Simulation summary

V6WGe (Amm2); DFT-r2SCAN; nearest neighbours (V–V) 2.55 Å; nearest neighbours (V–Ge) 2.59 Å; nearest neighbours (V–W) 2.59 Å
monoclinic KSr2LaSe4 (potassium strontium lanthanum selenide) (P2/m); r2SCAN+rVV10; band centre from the valence band top (filled shells, Se 4p) -1.34 eV
tetragonal intermetallic MgV2Ir3 (P4/mmm); DFT-r2SCAN; calculated band gap 0.00 eV
Li3Sc2AlS6 (C2/m); DFT-r2SCAN; mean Bader basin volume (Li) 3.7 Å³; mean Bader basin volume (Sc) 9.8 Å³; mean Bader basin volume (Al) 4.8 Å³; mean Bader basin volume (S) 28.7 Å³